Q: What does r2SCAN give for Y₄RuAl (#15)?
A: The volume is 26.9 Å³/atom.

Task: estimate the r2SCAN result for beta-Gd₂B₄O₉.
Answer: electrons per atom (filled shells, Gd 5d) 1.1, band centre from the valence band top (filled shells, Gd 5d) -2.82 eV, electrons per atom (filled shells, Gd 4f) 7.1, band centre from the valence band top (filled shells, Gd 4f) -2.43 eV, electrons per atom (filled shells, B 2p) 1.0 and band centre from the valence band top (filled shells, B 2p) -5.34 eV

Task: estimate the r²SCAN+U result for Cs2USBr5 (I4mm).
Answer: nearest neighbours (U–S) 2.38 Å, nearest neighbours (U–Br) 2.77 Å and nearest neighbours (Cs–Br) 3.91 Å

Q: What does r²SCAN+rVV10 give for Bi₃AuS₅ (#12)?
A: The electron mass (along b) is 0.20 m_e, the electron mass (at 19° from [101]) is 0.30 m_e and the electron mass (at 11° from [10−1]) is 1.3 m_e.

Q: What does r2SCAN give for Sc₄PdZn₃ (#123)?
A: The mean Bader basin volume (Sc) is 11.9 Å³, the mean Bader basin volume (Pd) is 26.0 Å³ and the mean Bader basin volume (Zn) is 24.2 Å³.

Q: What does r²SCAN+U give for Li2Mn2CrO6 (P21)?
A: The magnetic moment is 0.00 μB/atom.

Q: What does r2SCAN give for AuTi4S8 (F-43m)?
A: The mean Bader charge (Au) is 0.30 e, the mean Bader charge (Ti) is 1.84 e and the mean Bader charge (S) is -0.96 e.

Task: estimate the r2SCAN result for HfZrFe₁₀ (#47).
Answer: sizes of spin moments (with spin-orbit coupling, Hf) 0.50 μB, sizes of spin moments (with spin-orbit coupling, Zr) 0.62 μB and net spin moment (with spin-orbit coupling) 22.97 μB per formula unit

Task: estimate the r2SCAN result for Ca₂LaAu₃ (#65).
Answer: wavelength (dip in reflectance) 440 nm and reflectance (dip in reflectance) 20 %

Q: What does r²SCAN+rVV10 give for C₁₉H₁₄ClCuN₃O (#2)?
A: The magnetisation is 0.029 T.

Q: What does r2SCAN give for Th₂Se₅ (#60)?
A: The electron mass (along a) is 0.16 m_e, the electron mass (along c) is 0.16 m_e and the electron mass (along b) is 4.0 m_e.

Task: estimate the r2SCAN result for ScNi₆Cu₆ (#71).
Answer: absorption of a small sphere in water (400 to 700 nm) 16 μm²/μm³ and absorption of a small sphere in water (700 to 1350 nm) 4.4 μm²/μm³

Q: What does r2SCAN give for Y₆NiZn₅ (#65)?
A: The resistivity times mean free path along worst axis is 19.9 ×10⁻¹⁶ Ω m².

Q: What does r2SCAN give for Mg₄NiBi₂ (#140)?
A: The mean Bader basin volume (Mg) is 7.3 Å³, the mean Bader basin volume (Ni) is 31.5 Å³ and the mean Bader basin volume (Bi) is 47.4 Å³.

Q: What does r2SCAN give for BaBiAtO6 (P312)?
A: The nearest neighbours (Bi–O) is 2.12 Å, the nearest neighbours (At–O) is 2.17 Å and the nearest neighbours (Ba–O) is 2.75 Å.

Q: What does r²SCAN shifted to the HSE06 gap give for Na2Au2P2S6 (C2)?
A: The refractive index at long wavelengths is 2.38, the electronic permittivity is 5.67, the refractive index at 589 nm is 2.54, the birefringence at long wavelengths is 0.133, the birefringence at 589 nm is 0.233 and the Abbe number is 9.0.

Task: estimate the r2SCAN result for SrGaSn3 (C2/m).
Answer: resistivity times mean free path along worst axis 55.6 ×10⁻¹⁶ Ω m²

Task: estimate the r2SCAN result for gallium fluoride (#204).
Answer: electron density of states mass 0.50 m_e, effective density of conduction states at 300 K 8.9e+18 per cm³, distance to the next conduction band 4.77 eV, hole mass 11 m_e, hole density of states mass 29 m_e and effective density of valence states at 300 K 4e+21 per cm³

Q: What does r2SCAN give for Ni3Cu (R-3m)?
A: The electrons per atom (filled shells, Ni 3d) is 8.9, the band centre from the Fermi level (filled shells, Ni 3d) is -1.85 eV, the electrons per atom (filled shells, Cu 3d) is 9.7 and the band centre from the Fermi level (filled shells, Cu 3d) is -2.97 eV.

Task: estimate the r2SCAN result for WFeNi₂ (#139).
Answer: theoretical band gap with spin-orbit coupling 0.00 eV

Q: What does r2SCAN give for K₂TlGa₃F₁₂ (#166)?
A: The electrons per atom (filled shells, K 3p) is 6.0, the band centre from the valence band top (filled shells, K 3p) is -11.38 eV, the electrons per atom (filled shells, Tl 6s) is 1.8, the band centre from the valence band top (filled shells, Tl 6s) is -1.43 eV, the electrons per atom (filled shells, Tl 6p) is 0.4 and the band centre from the valence band top (filled shells, Tl 6p) is -3.30 eV.

Q: What does r²SCAN+U give for CdNiF₆ (#148)?
A: The electron effective mass is 5.30 m_e.

Task: estimate the r2SCAN result for dinickel germanide (#164).
Answer: nearest neighbours (Ni–Ge) 2.35 Å

Q: What does r²SCAN+U give for CoPtTeO6 (P42nm)?
A: The mean spins with what they induce (Co) is 3 μB.

Task: estimate the r²SCAN+rVV10 result for Cs₄OI₂ (#139).
Answer: electron mass (in the ab plane) 0.35 m_e and electron mass (along c) 0.46 m_e

Task: estimate the r2SCAN result for ScPd5Ga2 (I4/mmm).
Answer: electrons per atom (filled shells, Ga 4p) 2.2 and band centre from the Fermi level (filled shells, Ga 4p) -4.33 eV

Task: estimate the r2SCAN result for LiPaNi₄ (#216).
Answer: electrons per atom (filled shells, Pa 6d) 3.8, band centre from the Fermi level (filled shells, Pa 6d) -3.05 eV, electrons per atom (filled shells, Pa 5f) 1.7, band centre from the Fermi level (filled shells, Pa 5f) -1.73 eV, electrons per atom (filled shells, Ni 3d) 8.8 and band centre from the Fermi level (filled shells, Ni 3d) -2.19 eV

Q: What does r²SCAN shifted to the HSE06 gap give for Bi₂InO₄Br (#123)?
A: The theoretical onset above band gap is 0.69 eV, the onset of direct absorption at 10 per μm is 4.37 eV, the direct absorption at 589 nm is 0.00 per μm and the efficiency of an ideal solar cell 0.5 μm thick by direct absorption is 2.1 %.

Q: What does r2SCAN give for Rh₅GaAl₄ (#123)?
A: The reflectance (450 nm) is 44 %, the reflectance (550 nm) is 43 %, the reflectance (633 nm) is 46 % and the reflectance (650 nm) is 47 %.

Q: What does r²SCAN+rVV10 give for Sr3PN (Pm-3m)?
A: The mean Bader charge (Sr) is 1.38 e, the mean Bader charge (P) is -2.11 e and the mean Bader charge (N) is -2.03 e.

Task: estimate the HSE06 result for C₁₀H₁₃ClN₂O₄ (#4).
Answer: theoretical band gap 3.60 eV

Q: What does r2SCAN give for Hf₄Cu₂In₅ (#10)?
A: The electrons per atom (filled shells, Hf 5d) is 3.2, the band centre from the Fermi level (filled shells, Hf 5d) is -2.13 eV, the electrons per atom (filled shells, Cu 3d) is 9.6, the band centre from the Fermi level (filled shells, Cu 3d) is -3.80 eV, the electrons per atom (filled shells, In 5s) is 1.0 and the band centre from the Fermi level (filled shells, In 5s) is -6.06 eV.